r2SCAN+rVV10 run on SiO2(101) (α-cristobalite, 4.9 single silanols/nm²), band of the bend of OH bonded to Si (mixed with the Si-O stretch of OH bonded to Si; motion of the slab's own bonds; the lower in wavenumber of 2 such; 2 modes per cell) at the reacting site before the step O-Hf(C5H5)(OH)2* + H2O → O-Hf(OH)3* + CpH (earlier: HfCp(NMe2)3 binds at O-H and loses NMe2 as HNMe2, then H2O replaces the grafted group's NMe2 with OH, releasing HNMe2 (twice)), in-plane cell area of 1.6 nm² (remark: such values missed their lab check in r2SCAN+rVV10) finished: intensity-weighted band center in the harmonic approximation = 1002 cm^-1